Computed values

the Cl_O substitution in the TiN(001)/amorphous Ta2O5/TiN(001) sandwich containing 5.2 extra O per nm² (interface 1, 2.2 Å from the electrode's outermost plane, site bonded to 1 Ta and 1 Ti, 8.6×10¹³ /cm²) was studied in HSE06 (remark: one site in one model; not checked against measurements), where its E_form (EF = electrode Fermi level, μ referenced to molecular Cl2 and O2) equals 2.94 eV.
interstitial F in a stack of amorphous ZrO2 between TiN(001) electrodes with 5.2 more O per nm² (2.4 Å from the electrode's outer plane at interface 1, 8.6×10¹³ per cm²) was studied in PBEsol (remark: one site in one model; only metastable here; includes a wider rearrangement of the stack; not checked against measurements), where its defect formation energy for electrons exchanged with the electrode Fermi level, with respect to F2 molecules equals -1.89 eV.